DFT results

SCAN+rVV10 gives a neutral Ta-on-Nb antisite defect (site 2 of 5) in orthorhombic ordered Ta0.125Nb0.875P (Amm2, #38) (32-atom cell, μi = μi(pure element)) (remark: doubtful: it includes the strain energy of another functional's geometry) a formation energy of 0.26 eV.

PBEsol predicts that a (100) film of FeNi4 (about 7 Å thick ({211} on the underlying cubic axes), with Co for the outermost Ni) has a computed band gap of 0.00 eV.

r2SCAN+rVV10 predicts that a neutral F interstitial in TaSn2SSe5 (Cm) (27-atom cell, from the pure elements) (remark: doubtful: it includes the strain energy of another functional's geometry) has a formation energy of -1.73 eV.

LDA predicts that a S-on-Se substitution in tetragonal AgCu2MnSe4 (I-42m, #121) (dopant: S, 25%) has a density of states within about 0.4 eV of the Fermi level of 0.496 states/eV per atom, a spin polarisation near the Fermi level of 51.77 %, a net spin moment of the cell of 2.033 μB and a largest spin moment on one atom of 2.898 μB.